Computed values

Mg$_{6}$LaCu$_{2}$ (No. 123) was studied in rMS-RPBEl (remark: doubtful: the k-mesh, or the interpolation on it, may be too coarse), where its N(E) within ~0.4 eV of E$_{F}$ equals 0.556 states/eV per atom.
Within DFT-PBEsol, Ga$_\text{W}$ in WAs$_{2}$ (No. 12) (1-in-12 replacement) is found to have a N(E) within ~0.4 eV of E$_{F}$ of 0.413 states/eV per atom.
ScCu5 (F-43m) was studied in DFT (r2SCAN), where its N(E) within ~0.4 eV of E$_{F}$ equals 0.518 states/eV per atom.
Within DFT-PBEsol, La$_{2}$RhBi$_{4}$ (No. 115) is found to have a N(E) within ~0.4 eV of E$_{F}$ of 0.730 states/eV per atom.
Mo substituting for Ta in TaCo2 (Fd-3m) (1 in 8) was studied in DFT (r2SCAN), where its N(E) within ~0.4 eV of E$_{F}$ equals 0.993 states/eV per atom, its spin polarisation near the Fermi level equals -3.36 %, its total magnetization of the cell equals 25.91 Bohr magnetons and its largest on-site spin moment equals 1.570 Bohr magnetons.
Sn$_\text{Co}$ (12-fold site) in Co$_{2}$Al$_{5}$ (No. 194) (1-in-8 replacement) was studied in DFT-PBEsol, where its N(E) within ~0.4 eV of E$_{F}$ equals 0.387 states/eV per atom.
Pd$_\text{Fe}$ (15-fold site) in Fe$_{5}$Si$_{3}$ (No. 193) (1-in-20 replacement) was studied in DFT (LDA), where its N(E) within ~0.4 eV of E$_{F}$ equals 0.903 states/eV per atom, its spin polarisation near the Fermi level equals -44.21 %, its total magnetization of the cell equals 29.04 Bohr magnetons and its largest on-site spin moment equals 1.866 Bohr magnetons.
Within AM05, v$_\text{N}^{0}$ (next to 2 V and 4 W) in VW$_{3}$N$_{4}$ (No. 25) (32-atom supercell) is found to have a N(E) within ~0.4 eV of E$_{F}$ of 0.436 states/eV per atom.
V$_\text{Sc}^{0}$ in ScAgZn$_{2}$ (No. 216) (32-atom supercell) was studied in r2SCAN+SOC, where its N(E) within ~0.4 eV of E$_{F}$ equals 0.404 states/eV per atom.
Within DFT (r2SCAN), In substituting for Ag in Ag (Fm-3m) (1 in 27) (remark: doubtful) is found to have a N(E) within ~0.4 eV of E$_{F}$ of 0.304 states/eV per atom.
Ni$_\text{Ru}$ in YRuP (No. 189) (1-in-9 replacement) was studied in DFT-PBEsol, where its N(E) within ~0.4 eV of E$_{F}$ equals 0.393 states/eV per atom.
Within hybrid DFT (HSE06), IrPtB$_{4}$ (No. 25) is found to have a N(E) within ~0.4 eV of E$_{F}$ of 0.242 states/eV per atom.
In$_\text{Zn}$ in Ag$_{9}$Zn$_{2}$Ga (No. 123) (1-in-4 replacement) was studied in hybrid DFT (HSE06), where its N(E) within ~0.4 eV of E$_{F}$ equals 0.256 states/eV per atom.
Within DFT (r2SCAN), a neutral Mg-on-Sc antisite in Mg2Sc6N (Fm-3m) (36-atom cell) is found to have a N(E) within ~0.4 eV of E$_{F}$ of 0.925 states/eV per atom.
Within optPBE-vdW, PdCuO$_{2}$ (No. 166) is found to have a N(E) within ~0.4 eV of E$_{F}$ of 0.775 states/eV per atom.
Within HISS, a neutral Sn vacancy in LaPtSn (P31m) (27-atom cell) is found to have a N(E) within ~0.4 eV of E$_{F}$ of 0.344 states/eV per atom.
Within hybrid DFT (HSE06), S$_\text{P}$ (next to 1 P and 3 Pd) in Pd$_{3}$AuP$_{8}$ (No. 148) (x_S = 3.12%) is found to have a N(E) within ~0.4 eV of E$_{F}$ of 0.314 states/eV per atom.
Within WC, F$_\text{i}^{0}$ in Tl$_{2}$PdCuF$_{6}$ (No. 139) (30-atom supercell) (remark: doubtful: the average over energy may be far from the value at the Fermi level itself, and can even change the other way) is found to have a N(E) within ~0.4 eV of E$_{F}$ of 0.350 states/eV per atom.
P$_\text{N}$ in Ca$_{2}$CoNiN$_{2}$ (No. 136) (1-in-8 replacement) was studied in r2SCAN+rVV10, where its N(E) within ~0.4 eV of E$_{F}$ equals 0.431 states/eV per atom, its spin polarisation near the Fermi level equals 6.52 %, its total magnetization of the cell equals 5.833 Bohr magnetons and its largest on-site spin moment equals 1.933 Bohr magnetons.
Within SCAN, β-W-type Nb$_{3}$In is found to have a N(E) within ~0.4 eV of E$_{F}$ of 1.231 states/eV per atom.
Cd$_\text{Pd}$ in ScPd (No. 221) (1-in-16 replacement) was studied in rMS-RPBEl, where its N(E) within ~0.4 eV of E$_{F}$ equals 0.643 states/eV per atom.
Within hybrid DFT (HSE06), Cd$_\text{Ta}$ (4-fold site) in Ta$_{5}$Si$_{3}$ (No. 69) (1-in-20 replacement) is found to have a N(E) within ~0.4 eV of E$_{F}$ of 0.300 states/eV per atom.
Se$_\text{S}^{0}$ (site 3 of 3) in MoVS$_{3}$Se (No. 25) (24-atom supercell) was studied in r2SCAN+D3(BJ), where its N(E) within ~0.4 eV of E$_{F}$ equals 0.501 states/eV per atom.
Within hybrid DFT (HSE06), V$_\text{N}^{0}$ in Hf$_{3}$C$_{2}$N (No. 164) (54-atom supercell) is found to have a N(E) within ~0.4 eV of E$_{F}$ of 0.131 states/eV per atom.
AlV$_{3}$O$_{6}$ (No. 8) was studied in DFT-PBEsol, where its N(E) within ~0.4 eV of E$_{F}$ equals 0.484 states/eV per atom, its spin polarisation near the Fermi level equals 67.72 % and its largest on-site spin moment equals 1.773 Bohr magnetons.
Within r2SCAN+D3(BJ), Sn$_\text{Mg}$ (next to 2 Cu, 2 La and 8 Mg) in Mg$_{4}$LaCu (No. 189) (1-in-24 replacement) is found to have a N(E) within ~0.4 eV of E$_{F}$ of 0.530 states/eV per atom.
Au$_\text{Bi}^{0}$ in AuAgBiSe$_{3}$ (No. 11) (24-atom supercell) was studied in BEEF-vdW, where its N(E) within ~0.4 eV of E$_{F}$ equals 0.454 states/eV per atom.
Al$_\text{Ga}$ (site 2 of 3) in Y$_{2}$IrPd$_{3}$Ga$_{4}$ (No. 115) (1-in-12 replacement) was studied in BLYP, where its N(E) within ~0.4 eV of E$_{F}$ equals 0.565 states/eV per atom.
Within DFT-PBEsol, Sn$_\text{Zn}$ (site 1 of 3) in ordered CaZn$_{2}$In$_{0.5}$Ga$_{1.5}$ (No. 21) (1-in-12 replacement) is found to have a N(E) within ~0.4 eV of E$_{F}$ of 0.301 states/eV per atom.
Within DFT-PBEsol, a neutral Zr vacancy (site 2 of 2) in Zr3TiN4 (P-1) (32-atom cell) (remark: doubtful: it relaxed to a cell whose proportions differ from the given one's by over 8%) is found to have a N(E) within ~0.4 eV of E$_{F}$ of 0.311 states/eV per atom.
Pd$_\text{Ni}$ (site 1 of 5) in Cr$_{3}$Ni$_{12}$Zn (No. 123) (x_Pd = 8.33%) was studied in r2SCAN+rVV10, where its N(E) within ~0.4 eV of E$_{F}$ equals 1.080 states/eV per atom, its spin polarisation near the Fermi level equals 29.68 %, its total magnetization of the cell equals 8.178 Bohr magnetons and its largest on-site spin moment equals 3.022 Bohr magnetons.
Within DFT (r2SCAN), a neutral S vacancy in Zr5Sb3S (P-31m) (54-atom cell) is found to have a N(E) within ~0.4 eV of E$_{F}$ of 0.521 states/eV per atom.